Relaxed structures from a DFT study of W substituting for Al at the Σ5 (310)[001] symmetric tilt grain boundary in θ-CuAl2

They can include metastable forms and reference structures, such as a clean host or a free molecule. Learned potentials proposed many of the starting structures, and made any amorphous part.

A periodic cell (Al111Cu56W), relaxed in r2SCAN with the first 28 atoms held:
168
Lattice="9.5995 0 0 -2.3999 9.4891 0 0 0 26.7024" pbc="T T T"
Cu 1.197 1.057 0
Cu 3.603 1.057 0
Cu 5.996 1.057 0
Cu 8.403 1.057 0
Al 0 3.394 0
Al 4.8 3.394 0
Al 2.4 5.23 0
Al 7.2 5.23 0
Al 0 6.384 0
Al 4.8 6.384 0
Al 2.4 8.301 0
Al 7.2 8.301 0
Al 0 8.804 1.514
Al 4.8 8.804 1.514
Al 2.4 2.554 1.641
Al 7.2 2.554 1.641
Cu -1.173 4.744 1.987
Cu 1.174 4.744 1.987
Cu 3.627 4.744 1.987
Cu 5.973 4.744 1.987
Cu -1.173 4.744 24.716
Cu 1.174 4.744 24.716
Cu 3.627 4.744 24.716
Cu 5.973 4.744 24.716
Al 2.4 2.554 25.062
Al 7.2 2.554 25.062
Al 0 8.804 25.188
Al 4.8 8.804 25.188
Al 0 0.73 2.245
Al 4.801 0.73 2.247
Al 2.397 6.947 2.274
Al 7.202 6.946 2.276
Al -0.004 3.116 3.521
Al 4.793 3.118 3.515
Al -0.001 6.301 3.624
Al 4.798 6.301 3.621
Cu -1.198 8.562 3.789
Cu 1.192 8.562 3.79
Cu 3.601 8.559 3.786
Cu 5.994 8.56 3.788
Al 2.396 1.306 4.079
Al 7.2 1.302 4.078
Al 2.395 4.501 4.218
Al 7.195 4.497 4.215
Al 2.384 6.935 5.388
Al 7.187 6.927 5.377
Al -0.004 0.591 5.467
Al 4.795 0.596 5.456
Cu 1.193 2.831 5.733
Cu 3.591 2.829 5.729
Cu 5.993 2.83 5.728
Cu 8.389 2.829 5.735
Al -0.013 5.074 6.012
Al 4.786 5.076 6.006
Al 4.791 8.277 6.044
Al -0.017 8.27 6.053
Al 2.375 1.187 7.278
Al 7.19 1.183 7.281
Al 2.388 4.403 7.346
Al 7.181 4.407 7.345
Cu -1.223 6.646 7.625
Cu 1.179 6.644 7.641
Cu 3.578 6.652 7.631
Cu 5.979 6.655 7.617
Al 2.373 8.878 7.871
Al 7.186 8.883 7.894
Al -0.016 2.527 7.972
Al 4.784 2.546 7.964
Al -0.025 4.964 9.149
Al 4.771 4.982 9.139
Al -0.017 8.157 9.297
Al 4.768 8.185 9.263
Cu 3.567 0.903 9.515
Cu 5.983 0.914 9.517
Cu 1.187 0.892 9.575
Cu 8.366 0.908 9.573
Al 2.392 3.159 9.713
Al 7.159 3.174 9.71
Al 7.178 6.342 9.84
Al 2.365 6.385 9.878
Al -0.026 2.483 11.062
Al 4.77 2.507 11.062
Al 7.168 8.716 11.106
Al 2.368 8.805 11.136
Cu 3.548 4.731 11.342
Cu 1.203 4.659 11.381
Cu 5.99 4.74 11.353
Cu 8.337 4.663 11.389
Al -0.033 6.842 11.726
Al 4.773 6.901 11.686
Al 7.124 0.599 11.85
Al 2.415 0.611 11.854
Al -0.027 1.092 13.354
W 4.768 1.258 13.351
Al 2.446 3.009 13.353
Al 7.091 3.008 13.361
Al -0.029 4.062 13.353
Al 4.764 4.134 13.353
Al 2.385 5.991 13.353
Al 7.148 6.011 13.351
Cu 1.168 8.314 13.352
Cu 3.563 8.308 13.354
Cu -1.238 8.354 13.352
Cu 5.973 8.353 13.355
Al 2.415 0.609 14.852
Al 7.123 0.599 14.859
Al -0.038 6.842 14.979
Al 4.767 6.896 15.019
Cu 1.197 4.661 15.326
Cu 8.333 4.665 15.316
Cu 3.541 4.73 15.362
Cu 5.986 4.739 15.355
Al -0.029 2.484 15.642
Al 4.762 2.506 15.642
Al 7.17 8.716 15.602
Al 2.362 8.807 15.57
Al 2.361 6.383 16.83
Al 7.176 6.341 16.867
Al 2.384 3.157 16.992
Al 7.147 3.174 16.996
Cu 1.181 0.893 17.129
Cu 8.36 0.908 17.132
Cu 3.56 0.901 17.189
Cu 5.976 0.911 17.188
Al -0.019 8.158 17.407
Al 4.765 8.186 17.445
Al -0.029 4.968 17.558
Al 4.765 4.982 17.567
Al -0.019 2.53 18.731
Al 4.781 2.545 18.738
Al 2.365 8.877 18.834
Al 7.179 8.883 18.812
Cu -1.226 6.649 19.08
Cu 1.175 6.643 19.064
Cu 3.574 6.654 19.076
Cu 5.974 6.654 19.089
Al 2.369 1.187 19.424
Al 7.185 1.182 19.424
Al 2.384 4.404 19.355
Al 7.178 4.409 19.361
Al -0.015 8.273 20.649
Al -0.018 5.073 20.691
Al 4.779 5.076 20.7
Al 4.789 8.276 20.661
Cu 1.19 2.832 20.971
Cu 3.587 2.827 20.971
Cu 5.99 2.831 20.976
Cu 8.386 2.826 20.968
Al -0.006 0.591 21.236
Al 4.795 0.595 21.248
Al 2.382 6.935 21.317
Al 7.185 6.926 21.326
Al 2.395 4.498 22.485
Al 7.196 4.496 22.489
Al 2.392 1.304 22.624
Al 7.196 1.302 22.627
Cu -1.198 8.561 22.912
Cu 1.192 8.56 22.915
Cu 3.601 8.557 22.916
Cu 5.995 8.561 22.918
Al 0.002 6.299 23.076
Al 4.8 6.3 23.08
Al -0.005 3.117 23.182
Al 4.792 3.119 23.187
Al 2.398 6.947 24.43
Al 7.201 6.945 24.427
Al -0.001 0.728 24.457
Al 4.802 0.727 24.456

A periodic cell (Al111Cu56W), relaxed in r2SCAN with the first 28 atoms held:
168
Lattice="9.5995 0 0 -2.3999 9.4891 0 0 0 26.7024" pbc="T T T"
Cu 1.197 1.057 0
Cu 3.603 1.057 0
Cu 5.996 1.057 0
Cu 8.403 1.057 0
Al 0 3.394 0
Al 4.8 3.394 0
Al 2.4 5.23 0
Al 7.2 5.23 0
Al 0 6.384 0
Al 4.8 6.384 0
Al 2.4 8.301 0
Al 7.2 8.301 0
Al 0 8.804 1.514
Al 4.8 8.804 1.514
Al 2.4 2.554 1.641
Al 7.2 2.554 1.641
Cu -1.173 4.744 1.987
Cu 1.174 4.744 1.987
Cu 3.627 4.744 1.987
Cu 5.973 4.744 1.987
Cu -1.173 4.744 24.716
Cu 1.174 4.744 24.716
Cu 3.627 4.744 24.716
Cu 5.973 4.744 24.716
Al 2.4 2.554 25.062
Al 7.2 2.554 25.062
Al 0 8.804 25.188
Al 4.8 8.804 25.188
Al 0.001 0.719 2.243
Al 4.799 0.719 2.248
Al 2.398 6.944 2.275
Al 7.196 6.944 2.272
Al -0.012 3.108 3.513
Al 4.796 3.106 3.512
Al -0.006 6.293 3.618
Al 4.8 6.296 3.623
Cu -1.201 8.546 3.787
Cu 1.191 8.549 3.79
Cu 3.597 8.548 3.796
Cu 5.99 8.551 3.794
Al 2.393 1.295 4.066
Al 7.192 1.291 4.078
Al 2.392 4.491 4.209
Al 7.195 4.485 4.216
Al 2.385 6.913 5.392
Al 7.177 6.907 5.386
Al -0.006 0.579 5.456
Al 4.784 0.578 5.463
Cu 1.185 2.825 5.714
Cu 3.584 2.825 5.716
Cu 5.986 2.816 5.737
Cu 8.382 2.812 5.737
Al -0.025 5.06 6.003
Al 4.78 5.067 6.012
Al -0.02 8.239 6.051
Al 4.782 8.238 6.06
Al 2.373 1.172 7.237
Al 7.176 1.16 7.272
Al 2.375 4.383 7.345
Al 7.176 4.371 7.377
Cu -1.233 6.612 7.63
Cu 1.17 6.61 7.636
Cu 5.975 6.617 7.65
Cu 3.567 6.62 7.652
Al 4.775 2.519 7.948
Al 2.365 8.849 7.876
Al 7.173 8.853 7.873
Al -0.023 2.536 7.951
Al -0.022 4.979 9.167
Al 4.75 4.959 9.16
Al 4.765 8.144 9.289
Al -0.033 8.161 9.259
Cu 1.181 0.91 9.465
Cu 3.552 0.907 9.465
Cu 5.972 0.875 9.519
Cu 8.363 0.88 9.515
Al 2.369 3.14 9.719
Al 7.161 3.126 9.737
Al 2.352 6.413 9.904
Al 7.179 6.43 9.9
Al -0.039 2.478 11.035
Al 4.767 2.479 11.041
Al 2.146 8.915 11.147
Al -2.222 8.925 11.151
Cu 1.194 4.685 11.412
Cu 3.53 4.7 11.406
Cu 5.986 4.705 11.358
Cu 8.341 4.694 11.356
Al -0.05 6.933 11.716
Al 4.783 6.933 11.715
Al 7.163 0.583 11.768
W 2.364 1.375 11.996
Al 7.152 3.037 13.16
Al 2.354 6.168 13.347
Cu 3.553 8.442 13.333
Cu 1.144 8.46 13.349
Cu 5.979 8.457 13.338
Al -0.024 1.22 13.369
Al 4.749 1.207 13.366
Al -0.113 4.38 13.405
Al 4.83 4.394 13.404
Al 7.164 6.118 13.357
Cu -1.225 8.473 13.356
Al 2.362 3.328 13.662
Al 2.368 0.699 14.8
Al 7.161 0.686 14.867
Al -0.032 7.004 15.025
Al 4.759 7.005 15.007
Cu 1.178 4.81 15.369
Cu 3.548 4.808 15.375
Cu 5.998 4.842 15.416
Cu 8.323 4.843 15.413
Al -0.095 2.61 15.642
Al 4.827 2.605 15.631
Al 2.356 8.803 15.596
Al 7.166 8.813 15.59
Al 2.357 6.436 16.887
Al 7.177 6.463 16.917
Al 2.362 3.22 16.96
Al 7.165 3.228 16.992
Cu 1.175 0.972 17.092
Cu 3.562 0.977 17.095
Cu 5.972 0.965 17.153
Cu 8.357 0.964 17.153
Al 4.764 8.227 17.449
Al -0.024 8.225 17.458
Al -0.027 5.036 17.604
Al 4.755 5.044 17.602
Al -0.02 2.58 18.727
Al 4.775 2.583 18.73
Al 2.361 8.938 18.812
Al 7.175 8.929 18.798
Cu -1.225 6.691 19.12
Cu 1.172 6.688 19.108
Cu 3.57 6.702 19.099
Cu 5.973 6.695 19.109
Al 2.381 4.439 19.349
Al 2.379 1.23 19.378
Al 7.173 1.231 19.405
Al 7.18 4.443 19.371
Al -0.015 5.098 20.714
Al 4.772 5.102 20.704
Al -0.013 8.329 20.65
Al 4.785 8.327 20.656
Cu 1.189 2.849 20.958
Cu 3.584 2.849 20.958
Cu 8.385 2.849 20.967
Cu 5.989 2.858 20.973
Al -0.01 0.614 21.237
Al 4.791 0.621 21.24
Al 2.382 6.954 21.331
Al 7.181 6.954 21.341
Al 2.394 4.51 22.484
Al 7.197 4.511 22.492
Al 2.39 1.325 22.622
Al 7.19 1.324 22.625
Cu -1.2 8.577 22.91
Cu 1.191 8.579 22.913
Cu 3.599 8.577 22.913
Cu 5.99 8.581 22.918
Al 0.001 6.315 23.095
Al 4.797 6.316 23.091
Al -0.006 3.124 23.178
Al 4.793 3.124 23.179
Al 2.397 6.954 24.429
Al 7.197 6.954 24.43
Al 0 0.74 24.458
Al 4.799 0.738 24.456

A periodic cell (Al111Cu56W, net moment 0.2 μB), relaxed in r2SCAN with the first 28 atoms held:
168
Lattice="9.5995 0 0 -2.3999 9.4891 0 0 0 26.7024" pbc="T T T"
Cu 1.197 1.057 0
Cu 3.603 1.057 0
Cu 5.996 1.057 0
Cu 8.403 1.057 0
Al 0 3.394 0
Al 4.8 3.394 0
Al 2.4 5.23 0
Al 7.2 5.23 0
Al 0 6.384 0
Al 4.8 6.384 0
Al 2.4 8.301 0
Al 7.2 8.301 0
Al 0 8.804 1.514
Al 4.8 8.804 1.514
Al 2.4 2.554 1.641
Al 7.2 2.554 1.641
Cu -1.173 4.744 1.987
Cu 1.174 4.744 1.987
Cu 3.627 4.744 1.987
Cu 5.973 4.744 1.987
Cu -1.173 4.744 24.716
Cu 1.174 4.744 24.716
Cu 3.627 4.744 24.716
Cu 5.973 4.744 24.716
Al 2.4 2.554 25.062
Al 7.2 2.554 25.062
Al 0 8.804 25.188
Al 4.8 8.804 25.188
Al 0 0.727 2.245
Al 4.798 0.727 2.246
Al 2.397 6.949 2.276
Al 7.198 6.949 2.276
Al -0.006 3.114 3.518
Al 4.791 3.116 3.521
Al -0.001 6.302 3.617
Al 4.795 6.301 3.622
Cu -1.201 8.561 3.792
Cu 1.191 8.563 3.792
Cu 3.598 8.562 3.796
Cu 5.989 8.565 3.795
Al 2.392 1.308 4.083
Al 7.195 1.31 4.077
Al 2.394 4.499 4.22
Al 7.197 4.497 4.216
Al 2.386 6.934 5.385
Al 7.179 6.931 5.384
Al -0.011 0.592 5.468
Al 4.793 0.598 5.468
Cu 1.186 2.833 5.739
Cu 3.586 2.835 5.744
Cu 5.988 2.834 5.734
Cu 8.383 2.827 5.738
Al -0.025 5.075 6.002
Al 4.781 5.085 6.01
Al -0.017 8.276 6.051
Al 4.782 8.29 6.065
Al 2.379 1.187 7.286
Al 7.172 1.2 7.31
Al 7.178 4.412 7.345
Al 2.375 4.411 7.355
Cu -1.227 6.649 7.621
Cu 1.171 6.648 7.616
Cu 3.573 6.661 7.631
Cu 5.974 6.66 7.637
Al 2.379 8.896 7.893
Al 7.166 8.889 7.897
Al -0.025 2.553 7.97
Al 4.78 2.556 7.972
Al -0.023 4.99 9.149
Al 4.775 4.995 9.146
Al -0.028 8.172 9.28
Al 4.762 8.19 9.299
Cu 1.176 0.913 9.531
Cu 3.571 0.92 9.533
Cu 8.361 0.941 9.583
Cu 5.973 0.959 9.594
Al 7.172 3.207 9.748
Al 2.377 3.166 9.751
Al 2.367 6.395 9.837
Al 7.188 6.379 9.855
Al 0.031 2.55 11.06
Al 4.698 2.571 11.112
Al 2.353 8.777 11.103
Al 7.203 8.786 11.114
Cu 1.213 4.745 11.345
Cu 3.551 4.775 11.338
Cu 8.362 4.727 11.404
Cu 6.015 4.755 11.38
Al -0.019 6.921 11.709
Al 4.794 6.957 11.735
Al 2.392 0.714 11.814
Al 7.173 0.75 11.866
Al 2.374 6.014 13.349
Al 7.178 6.129 13.348
Al 0.119 1.212 13.353
Al 4.69 1.177 13.355
W 2.476 2.972 13.364
Al 7.179 3.2 13.355
Al 0.076 4.151 13.354
Al 4.74 4.312 13.354
Cu -1.216 8.404 13.351
Cu 1.191 8.369 13.352
Cu 3.572 8.463 13.354
Cu 5.987 8.51 13.35
Al 7.177 0.751 14.837
Al 2.388 0.704 14.892
Al -0.023 6.922 14.996
Al 4.796 6.963 14.974
Cu 8.359 4.733 15.299
Cu 6.013 4.761 15.329
Cu 1.211 4.75 15.359
Cu 3.55 4.781 15.368
Al 0.026 2.551 15.639
Al 4.7 2.576 15.598
Al 2.351 8.78 15.604
Al 7.194 8.792 15.587
Al 2.374 3.164 16.948
Al 2.364 6.396 16.87
Al 7.188 6.383 16.851
Al 7.168 3.21 16.959
Cu 8.358 0.946 17.122
Cu 5.969 0.963 17.11
Cu 1.172 0.913 17.172
Cu 3.568 0.92 17.173
Al -0.026 8.175 17.427
Al 4.763 8.198 17.411
Al -0.026 4.995 17.555
Al 4.775 4.998 17.562
Al -0.025 2.557 18.731
Al 4.778 2.558 18.731
Al 2.374 8.9 18.816
Al 7.163 8.892 18.808
Cu 1.171 6.649 19.09
Cu -1.227 6.652 19.084
Cu 3.573 6.666 19.074
Cu 5.974 6.663 19.069
Al 2.38 4.413 19.346
Al 2.379 1.185 19.419
Al 7.169 1.202 19.395
Al 7.178 4.416 19.358
Al 4.783 8.293 20.64
Al -0.028 5.077 20.704
Al 4.781 5.087 20.694
Al -0.015 8.279 20.652
Cu 1.186 2.834 20.962
Cu 3.584 2.836 20.96
Cu 5.987 2.838 20.968
Cu 8.383 2.827 20.964
Al -0.01 0.593 21.234
Al 4.794 0.601 21.236
Al 2.386 6.937 21.32
Al 7.177 6.931 21.32
Al 2.394 4.5 22.483
Al 7.197 4.496 22.488
Al 2.39 1.308 22.619
Al 7.191 1.311 22.625
Cu -1.201 8.561 22.91
Cu 1.191 8.564 22.913
Cu 3.599 8.564 22.906
Cu 5.99 8.566 22.911
Al -0.001 6.301 23.086
Al 4.797 6.304 23.081
Al -0.007 3.118 23.183
Al 4.793 3.119 23.182
Al 2.399 6.948 24.427
Al 7.197 6.947 24.427
Al 0 0.73 24.457
Al 4.801 0.728 24.456

A periodic cell (Al111Cu56W), relaxed in r2SCAN with the first 28 atoms held:
168
Lattice="9.5995 0 0 -2.3999 9.4891 0 0 0 26.7024" pbc="T T T"
Cu 1.197 1.057 0
Cu 3.603 1.057 0
Cu 5.996 1.057 0
Cu 8.403 1.057 0
Al 0 3.394 0
Al 4.8 3.394 0
Al 2.4 5.23 0
Al 7.2 5.23 0
Al 0 6.384 0
Al 4.8 6.384 0
Al 2.4 8.301 0
Al 7.2 8.301 0
Al 0 8.804 1.514
Al 4.8 8.804 1.514
Al 2.4 2.554 1.641
Al 7.2 2.554 1.641
Cu -1.173 4.744 1.987
Cu 1.174 4.744 1.987
Cu 3.627 4.744 1.987
Cu 5.973 4.744 1.987
Cu -1.173 4.744 24.716
Cu 1.174 4.744 24.716
Cu 3.627 4.744 24.716
Cu 5.973 4.744 24.716
Al 2.4 2.554 25.062
Al 7.2 2.554 25.062
Al 0 8.804 25.188
Al 4.8 8.804 25.188
Al 0 0.731 2.242
Al 4.801 0.734 2.248
Al 2.399 6.943 2.266
Al 7.195 6.947 2.272
Al -0.008 3.108 3.517
Al 4.794 3.116 3.539
Al -0.001 6.301 3.607
Al 4.795 6.293 3.62
Cu 3.6 8.548 3.782
Cu -1.199 8.558 3.784
Cu 1.19 8.556 3.776
Cu 5.99 8.555 3.791
Al 2.398 1.306 4.076
Al 7.193 1.304 4.08
Al 2.397 4.482 4.216
Al 7.193 4.491 4.225
Al -0.008 0.599 5.444
Al 4.792 0.586 5.441
Al 2.386 6.916 5.37
Al 7.183 6.931 5.381
Cu 1.193 2.831 5.724
Cu 8.383 2.827 5.732
Cu 3.59 2.821 5.768
Cu 5.985 2.824 5.772
Al -0.022 5.06 6.002
Al 4.783 5.059 6.009
Al 4.783 8.249 6.048
Al -0.013 8.263 6.04
Al 2.37 1.177 7.262
Al 7.191 1.166 7.267
Al 2.366 4.354 7.416
Al 7.192 4.362 7.429
Cu -1.226 6.643 7.602
Cu 1.176 6.618 7.593
Cu 3.582 6.593 7.62
Cu 5.971 6.619 7.629
Al 2.382 8.834 7.823
Al 7.173 8.871 7.851
Al 4.783 2.524 8.041
Al -0.019 2.564 7.956
Al -0.028 4.988 9.135
Al 4.774 4.941 9.198
Al -0.034 8.169 9.228
Al 4.78 8.168 9.243
Cu 1.171 0.927 9.501
Cu 3.565 0.851 9.465
Cu 5.987 0.852 9.475
Cu 8.377 0.932 9.51
Al 2.466 3.152 9.846
Al 7.191 6.428 9.829
Al 2.354 6.471 9.827
Al 7.078 3.159 9.85
Al -0.027 2.6 10.979
Al 7.171 8.83 11.088
W 4.766 2.489 11.187
Al 2.38 8.887 11.163
Cu 1.182 4.831 11.363
Cu 8.357 4.812 11.373
Cu 3.535 4.914 11.364
Cu 6.004 4.894 11.378
Al 2.438 0.726 11.746
Al -0.028 6.999 11.725
Al 7.107 0.749 11.766
Al 4.767 7.042 11.767
Al 2.471 3.112 12.98
Al 7.064 3.127 13.041
Al -0.008 1.281 13.32
Al -0.023 4.132 13.343
Al 4.758 4.291 13.329
Cu -1.23 8.521 13.326
Cu 5.97 8.56 13.347
Al 4.761 1.226 13.412
Al 2.374 6.126 13.385
Al 7.165 6.149 13.364
Cu 1.174 8.447 13.379
Cu 3.574 8.481 13.41
Al 2.388 0.789 14.863
Al 7.154 0.821 14.862
Al -0.048 6.971 14.972
Al 4.788 6.974 14.991
Cu 1.182 4.784 15.338
Cu 3.539 4.765 15.333
Cu 5.997 4.776 15.317
Cu 8.353 4.792 15.322
Al 2.37 8.809 15.622
Al 7.167 8.844 15.574
Al -0.031 2.573 15.652
Al 4.774 2.584 15.681
Al 7.162 6.431 16.836
Al 2.379 6.402 16.86
Al 2.361 3.22 16.973
Al 7.178 3.234 16.967
Cu 1.18 0.96 17.137
Cu 8.362 0.966 17.141
Cu 3.567 0.951 17.172
Cu 5.976 0.957 17.172
Al -0.023 8.209 17.42
Al 4.771 8.218 17.427
Al -0.037 5.034 17.565
Al 4.777 5.028 17.552
Al -0.019 2.583 18.733
Al 4.781 2.59 18.735
Al 2.37 8.916 18.828
Al 7.172 8.929 18.814
Cu -1.225 6.695 19.075
Cu 1.174 6.68 19.082
Cu 3.579 6.681 19.083
Cu 5.976 6.684 19.074
Al 2.378 1.225 19.408
Al 7.182 1.225 19.41
Al 2.383 4.433 19.352
Al 7.185 4.439 19.351
Al 4.789 8.309 20.647
Al -0.02 5.099 20.69
Al 4.783 5.103 20.698
Al -0.012 8.31 20.652
Cu 1.192 2.853 20.97
Cu 3.589 2.85 20.966
Cu 5.991 2.857 20.968
Cu 8.387 2.853 20.965
Al -0.007 0.614 21.237
Al 4.797 0.615 21.246
Al 7.185 6.95 21.314
Al 2.385 6.953 21.318
Al 2.398 4.513 22.485
Al 7.198 4.516 22.485
Al 2.393 1.319 22.62
Al 7.195 1.322 22.623
Cu -1.199 8.571 22.91
Cu 1.193 8.573 22.916
Cu 3.604 8.573 22.91
Cu 5.993 8.574 22.912
Al 0.002 6.309 23.082
Al 4.8 6.312 23.089
Al -0.006 3.123 23.18
Al 4.795 3.126 23.181
Al 2.401 6.953 24.43
Al 7.199 6.952 24.428
Al 0.003 0.734 24.457
Al 4.801 0.737 24.456

A periodic cell (Al111Cu56W), relaxed in r2SCAN with the first 28 atoms held:
168
Lattice="9.5995 0 0 -2.3999 9.4891 0 0 0 26.7024" pbc="T T T"
Cu 1.197 1.057 0
Cu 3.603 1.057 0
Cu 5.996 1.057 0
Cu 8.403 1.057 0
Al 0 3.394 0
Al 4.8 3.394 0
Al 2.4 5.23 0
Al 7.2 5.23 0
Al 0 6.384 0
Al 4.8 6.384 0
Al 2.4 8.301 0
Al 7.2 8.301 0
Al 0 8.804 1.514
Al 4.8 8.804 1.514
Al 2.4 2.554 1.641
Al 7.2 2.554 1.641
Cu -1.173 4.744 1.987
Cu 1.174 4.744 1.987
Cu 3.627 4.744 1.987
Cu 5.973 4.744 1.987
Cu -1.173 4.744 24.716
Cu 1.174 4.744 24.716
Cu 3.627 4.744 24.716
Cu 5.973 4.744 24.716
Al 2.4 2.554 25.062
Al 7.2 2.554 25.062
Al 0 8.804 25.188
Al 4.8 8.804 25.188
Al -0.001 0.733 2.243
Al 4.799 0.729 2.243
Al 2.396 6.961 2.284
Al 7.2 6.958 2.274
Al -0.011 3.121 3.513
Al 4.797 3.128 3.508
Al -0.007 6.313 3.618
Al 4.8 6.325 3.609
Cu -1.202 8.576 3.789
Cu 1.191 8.584 3.813
Cu 3.595 8.587 3.812
Cu 5.991 8.583 3.788
Al 2.391 1.323 4.081
Al 7.191 1.331 4.085
Al 2.393 4.522 4.205
Al 7.197 4.543 4.22
Al 2.386 6.948 5.383
Al 7.18 6.977 5.403
Al -0.01 0.62 5.464
Al 4.789 0.624 5.511
Cu 1.186 2.861 5.724
Cu 3.584 2.869 5.7
Cu 5.988 2.885 5.712
Cu 8.385 2.869 5.734
Al -0.03 5.116 6.016
Al 4.79 5.125 6.004
Al -0.014 8.315 6.059
Al 4.783 8.319 6.052
Al 2.377 1.253 7.276
Al 7.179 1.254 7.274
Al 2.379 4.455 7.325
Al 7.177 4.479 7.341
Cu 1.171 6.682 7.61
Cu 3.578 6.69 7.607
Cu -1.222 6.732 7.658
Cu 5.966 6.739 7.658
Al 4.776 2.644 7.92
Al 7.174 8.959 7.908
Al -0.02 2.607 7.956
Al 2.373 8.906 7.975
Al -0.011 5.039 9.135
Al 4.749 5.043 9.134
Al 0.024 8.267 9.323
Al 4.719 8.267 9.335
Cu 1.165 0.983 9.55
Cu 3.551 1.047 9.474
Cu 8.376 0.996 9.546
Cu 5.995 1.054 9.471
Al 2.356 3.233 9.704
Al 7.184 3.264 9.72
Al 2.375 6.439 9.865
Al 7.161 6.429 9.859
W 2.373 8.808 11.038
Al 4.782 2.499 11.056
Al -0.044 2.558 11.098
Al 7.168 8.815 11.13
Cu 1.195 4.74 11.353
Cu 3.548 4.701 11.353
Cu 5.982 4.783 11.362
Cu 8.351 4.825 11.361
Al 0.097 6.99 11.724
Al 4.647 6.97 11.722
Al 2.409 0.56 11.798
Al 7.134 0.567 11.8
Al -0.037 1.127 13.346
Al 4.772 1.058 13.298
Al 2.343 3.03 13.293
Al 7.19 3.036 13.308
Al 4.762 4.146 13.332
Al -0.027 4.252 13.339
Al 2.37 6.055 13.334
Al 7.16 6.052 13.375
Cu -1.241 8.373 13.384
Cu 3.563 8.354 13.444
Cu 5.978 8.364 13.379
Cu 1.17 8.365 13.451
Al 2.365 0.629 14.886
Al 7.171 0.606 14.893
Al 4.768 6.847 15.005
Al -0.037 6.863 15.016
Cu 3.539 4.647 15.322
Cu 5.988 4.65 15.317
Cu 1.194 4.664 15.342
Cu 8.341 4.664 15.334
Al 4.768 2.436 15.598
Al -0.031 2.465 15.621
Al 7.171 8.697 15.622
Al 2.366 8.7 15.657
Al 2.373 6.285 16.877
Al 7.167 6.285 16.865
Al 2.367 3.12 16.978
Al 7.166 3.123 16.974
Cu 1.175 0.868 17.152
Cu 3.566 0.875 17.167
Cu 5.975 0.874 17.165
Cu 8.365 0.865 17.155
Al -0.025 8.126 17.44
Al 4.769 8.121 17.427
Al -0.034 4.929 17.571
Al 4.769 4.93 17.559
Al -0.02 2.5 18.737
Al 4.785 2.505 18.742
Al 2.375 8.838 18.833
Al 7.168 8.834 18.818
Cu -1.223 6.607 19.084
Cu 1.175 6.602 19.095
Cu 3.577 6.604 19.092
Cu 5.971 6.6 19.079
Al 2.38 1.157 19.415
Al 7.178 1.154 19.418
Al 2.382 4.364 19.357
Al 7.185 4.364 19.353
Al 4.785 8.245 20.649
Al -0.02 5.035 20.705
Al 4.781 5.037 20.703
Al -0.011 8.246 20.652
Cu 1.191 2.795 20.973
Cu 3.59 2.794 20.972
Cu 5.991 2.8 20.976
Cu 8.387 2.792 20.974
Al -0.008 0.562 21.234
Al 4.796 0.565 21.242
Al 2.385 6.902 21.33
Al 7.184 6.906 21.318
Al 2.398 4.468 22.489
Al 7.197 4.473 22.487
Al 2.393 1.283 22.631
Al 7.193 1.284 22.635
Cu -1.198 8.541 22.91
Cu 1.192 8.542 22.917
Cu 3.603 8.541 22.915
Cu 5.992 8.541 22.912
Al 0.001 6.286 23.077
Al 4.799 6.284 23.077
Al -0.004 3.104 23.19
Al 4.795 3.105 23.19
Al 2.399 6.939 24.435
Al 7.198 6.941 24.432
Al 0.003 0.711 24.453
Al 4.801 0.713 24.456
